NaAlSe2 (space group R-3m, No. 166) was studied in DFT-PBEsol, where its elastic constant C13 equals 22.93 GPa, its elastic constant C33 equals 83.16 GPa, its elastic constant C44 equals 26.69 GPa, its Poisson's ratio (Hill average) equals 0.233, its longitudinal speed of sound in a polycrystal equals 4.800 km/s and its transverse speed of sound in a polycrystal equals 2.831 km/s.

HfRh2Cu (space group P4/mmm, No. 123) was studied in DFT (LDA), where its elastic constant C13 equals 198.8 GPa, its elastic constant C33 equals 317.7 GPa, its elastic constant C44 equals 126.1 GPa, its Poisson's ratio (Hill average) equals 0.313, its longitudinal speed of sound in a polycrystal equals 5.234 km/s and its transverse speed of sound in a polycrystal equals 2.729 km/s.

YAuSe2 (space group R-3m, No. 166) was studied in DFT-PBEsol, where its elastic constant C13 equals 50.50 GPa, its elastic constant C33 equals 173.7 GPa, its elastic constant C44 equals 1.37 GPa and its Poisson's ratio (Hill average) equals 0.432.

Within WC, TiGe2O6 (space group P-31m, No. 162) is found to have an elastic constant C13 of 154.6 GPa, an elastic constant C33 of 321.5 GPa, an elastic constant C44 of 171.8 GPa, a Poisson's ratio (Hill average) of 0.256, a longitudinal speed of sound in a polycrystal of 8.755 km/s and a transverse speed of sound in a polycrystal of 5.016 km/s.